Compound  Space group  Functional  Remark  Energy of mixing from Ba2SiS4 and Ba2SiTe4 in the Ama2 structure [meV/atom]
triclinic ordered Ba2SiTe2.5S1.5  P1  SCAN  doubtful: it includes the strain energy of another functional's geometry  -18.46